First-principles data

1. tetragonal ordered In0.8Al0.2P0.4As0.6 (100) in I-4m2, no. 119, 8.4 Å film: PBEsol average nearest-neighbor distance ⟨dNN⟩ 2.515 Å, geometric slab thickness excluding atomic radii 6.913 Å, closest atom–atom distance 2.433 Å
2. hexagonal ordered In0.5Ga0.5Te in P6_3mc, no. 186, two-dimensional crystal, 3 layers: r2SCAN+D3(BJ) average nearest-neighbor distance ⟨dNN⟩ 2.683 Å, geometric thickness (center to center of the outermost atoms) 22.79 Å, mean interlayer distance 8.762 Å
3. cubic Cl6 Cs2 Hf1 (111) in Fm-3m, no. 225, 11.9 Å film: PBEsol average nearest-neighbor distance ⟨dNN⟩ 2.699 Å, geometric slab thickness excluding atomic radii 8.832 Å, closest atom–atom distance 2.436 Å
4. rhombohedral Cd1 Sn1 Te3 (11-20) in R3m, no. 160, 6.5 Å film: PBE average nearest-neighbor distance ⟨dNN⟩ 2.796 Å, geometric slab thickness excluding atomic radii 5.434 Å, closest atom–atom distance 2.660 Å
5. rhombohedral ordered In0.5Ga0.5Se0.5Te0.5 in R3m, no. 160, two-dimensional crystal, 4 layers: PBE+D3(BJ) average nearest-neighbor distance ⟨dNN⟩ 2.635 Å, geometric thickness (center to center of the outermost atoms) 30.02 Å, mean interlayer distance 8.265 Å
6. hexagonal MnCoGe in P63/mmc, (11-20) surface, 4.1 Å film: PBE average nearest-neighbor distance ⟨dNN⟩ 2.476 Å, geometric slab thickness excluding atomic radii 2.452 Å, closest atom–atom distance 2.456 Å
7. monoclinic Al4 Ti1 (001) in C2/m, no. 12, 10.2 Å film: PBE average nearest-neighbor distance ⟨dNN⟩ 2.718 Å, geometric slab thickness excluding atomic radii 8.642 Å, closest atom–atom distance 2.668 Å
8. hcp Rh (10-11) in P6_3/mmc, no. 194, 10.3 Å film: PBEsol average nearest-neighbor distance ⟨dNN⟩ 2.630 Å, geometric slab thickness excluding atomic radii 8.414 Å, closest atom–atom distance 2.612 Å